Task: estimate the r2SCAN result for LiCu2O3 [Pmmn].
Answer: crystal density 5.22 g/cm³, E_compound − E_competing phases 28 meV/atom, cohesive energy Ec 4.06 eV/atom and total DOS at the Fermi energy 0.29 per eV per atom

Task: estimate the r2SCAN result for monoclinic BiO6SbSr2 [#14].
Answer: cell volume per atom 15 Å³ per atom

Task: estimate the r2SCAN+rVV10 result for KCdAs [P4/nmm].
Answer: mh* along the heaviest direction 43.41 m_e, energy separation between the highest and second-highest valence bands at the VBM k-point 0.00 eV, minimum CB to CB+1 separation ΔE_min around the CBM 0.26 eV, minimum VB1–VB2 splitting over states near the VBM 0.00 eV, average effective mass of the heavier carrier 0.50 m_e and contrast between the preferred directions of electrons and holes 6.6

Task: estimate the r2SCAN result for cubic GeLiPtY [#216].
Answer: cell volume per atom 17 Å³ per atom

Task: estimate the r2SCAN result for trigonal BeCoNi2Si2 [#164].
Answer: crystal density 6.64 g/cm³, E_compound − E_competing phases 67 meV/atom, cohesive energy Ec 4.97 eV/atom and total DOS at the Fermi energy 0.32 per eV per atom

Task: estimate the r2SCAN result for Li3Sb [Fm-3m].
Answer: electron effective mass for density of states calculations 0.81 m_e, smallest principal value of the conduction-band effective mass tensor 0.36 m_e, electron effective mass in the heaviest direction 0.36 m_e, splitting between the lowest and next conduction bands at the conduction band minimum 2.33 eV, density of states effective mass of holes mdh 2.78 m_e and smallest principal effective mass of holes 0.36 m_e

Task: estimate the HSE06 with spin-orbit coupling result for trigonal Ag4I4PbS [#156].
Answer: fraction of the CBM spin texture along a single axis (HSE06) 50 %, CB-edge spin splitting Δc from HSE06 334 meV, HSE06+SOC band gap 1.16 eV, HSE06 spin splitting at the valence band maximum 0.000 meV, Rashba parameter at the conduction band minimum (HSE06) 2.00 eV Å and Rashba spin-orbit coupling parameter at the top of the valence band in HSE06 0.01 eV Å

Task: estimate the an independent-particle absorption spectrum (r2SCAN+rVV10, shifted to HSE06's gap) result for rhombohedral ClNbTe [#160] (gap: HSE06, wavelength: 589, thickness: 500).
Answer: calculated blueshift of the optical absorption onset from the electronic band gap 0.57 eV, n at 589 nm 4.82 and Δn at 589 nm 2.429